Calculated properties

Compound	Symmetry	Case	Theory	Remark	Result
Sr₂RhPtN	P4/mmm, No. 123	O_N, 25% O doping	DFT-PBEsol	-	density of states within about 0.4 eV of the Fermi level 0.369 states/eV per atom
Ba₂MgPd₄Sb₃	P4̄m2, No. 115	Sb_Pd× (site 1 of 3), supercell of 40 atoms	DFT-PBEsol	-	density of states within about 0.4 eV of the Fermi level 0.431 states/eV per atom
Ba₂YOsO₆	Fm3̄m, No. 225	-	DFT-PBEsol	not the ground state	density of states within about 0.4 eV of the Fermi level 0.292 states/eV per atom; spin polarisation near the Fermi level 30.09 %
Ru₇Rh₅	P6̄m2, No. 187	Au_Rh (next to 9 Rh and 3 Ru), 20% Au doping	M11-L	-	density of states within about 0.4 eV of the Fermi level 1.082 states/eV per atom
ZrSi2	C2/c	Zn substituting for Si (next to 2 Si and 6 Zr), 1 in 20	DFT-HSE06	-	density of states within about 0.4 eV of the Fermi level 0.166 states/eV per atom
PtAuAg₂	Pmm2, No. 25	v_Ag× (next to 6 Ag, 2 Au and 4 Pt), supercell of 32 atoms	DFT-PBEsol	-	density of states within about 0.4 eV of the Fermi level 0.418 states/eV per atom
WMo5Al2	P-4m2	-	DFT-HSE06	-	density of states within about 0.4 eV of the Fermi level 0.358 states/eV per atom
RuCu₃Al₈	Pm3̄m, No. 221	Ru_Al×, supercell of 24 atoms	DFT-HSE06	-	density of states within about 0.4 eV of the Fermi level 0.345 states/eV per atom
Sc₄ZnN₃	P6₃/mmc, No. 194	C_N (site 2 of 2), 16.7% C doping	DFT (LDA)	-	density of states within about 0.4 eV of the Fermi level 0.441 states/eV per atom
Mg₂Sc₂Au₃Zn	P4̄m2, No. 115	Pb_Mg, site fraction 1/8	DFT (LDA)	-	density of states within about 0.4 eV of the Fermi level 0.483 states/eV per atom
Cr₂Pd₄AgAu	I4/mmm, No. 139	-	HISS	doubtful: the cells may be in different spin or electronic states, so their differences needn't come from the stated change	density of states within about 0.4 eV of the Fermi level 0.251 states/eV per atom; spin polarisation near the Fermi level 9.16 %; largest spin moment on one atom 3.765 μB; energy of mixing from CrPd2Au and CrPd2Ag in the P4/mmm structure -53.91 meV/atom
La₂Pd₃ZnSn₄	C222, No. 21	Sb_Sn (site 1 of 3), site fraction 1/12	rev-vdW-DF2	-	density of states within about 0.4 eV of the Fermi level 0.439 states/eV per atom
dinickel germanide (Ni₂Ge)	P6₃/mmc, No. 194	Co_Ni (14-fold site), site fraction 1/24	BLYP	-	density of states within about 0.4 eV of the Fermi level 0.573 states/eV per atom
La4PtZn3	P4/mmm	-	DFT-r2SCAN	-	density of states within about 0.4 eV of the Fermi level 0.831 states/eV per atom
In₂BiO₅	C2/c, No. 15	-	rev-vdW-DF2	doubtful: the average over energy may be far from the value at the Fermi level itself, and can even change the other way	density of states within about 0.4 eV of the Fermi level 0.263 states/eV per atom
Co₅Pt₃Ni₆	P3m1, No. 156	Al_Ni (site 5 of 6), 4.17% Al doping	DFT-r2SCAN	-	density of states within about 0.4 eV of the Fermi level 0.983 states/eV per atom; spin polarisation near the Fermi level -68.15 %; net spin moment of the cell 58.36 μB; largest spin moment on one atom 2.111 μB